First-principles data

GdTaB4 (Pbam) by DFT (r2SCAN) (remark: the magnetic order is undecided) => largest atomic moment 6.97 μB, magnetisation 1.22 T, size of the spin polarisation at Fermi level 13 %, lead of parallel spins over the best other order 2 meV per magnetic atom
Ba4Hf3O10 (I4/mmm, tetragonal) by QSGW with the vertex => band gap by QSGW with the vertex 6.89 eV, least direct gap by QSGW with the vertex 7.08 eV
Ag2CdSSiTe3 (Cm, monoclinic) by r²SCAN with independent particles and HSE06's gap, where absorption reaches 1 per μm (remark: by direct transitions alone, 0.29 eV above the indirect gap) => photon energy at which absorption reaches 1 per μm 1.59 eV
Ba5OS4 (I4, tetragonal) by strained cells' levels (r²SCAN, without spin-orbit coupling) => electrons' deformation potential 3.3 eV
Ac3NaSe4 (Cmmm, orthorhombic) by r²SCAN+rVV10 => volume 30.5 Å³ per atom
CuF4Pd (C2/m, monoclinic) by DFT (r2SCAN) => density 5.33 g/cm³, energy above competing phases 8 meV/atom, cohesive energy 3.53 eV/atom
Au4Ba3La (P4/mmm, tetragonal) by the Boltzmann equation for a metal (on r²SCAN's electron-phonon coupling, with PBEsol's spin-orbit correction) => mean free path of electrons at 300 K in r2SCAN, with any correction for spin-orbit coupling 4.1 nm, phonon-limited resistivity at 300 K 44.13 μΩ cm, resistivity at 300 K of a square wire 8 nm wide in r2SCAN, with any correction for spin-orbit coupling 54.1 μΩ cm, Drude lifetime of the electrons at 300 K in r2SCAN, with any correction for spin-orbit coupling 7.7 fs, ratio of the highest to the lowest resistivity by direction in r2SCAN, with any correction for spin-orbit coupling 1.09, phonon-limited resistivity at 300 K along the best direction in r2SCAN, with any correction for spin-orbit coupling 42.89 μΩ cm
ordered Ta0.5Nb0.5C (R-3m, rhombohedral) by DFT (r2SCAN) => net magnetic moment 0.00 μB per atom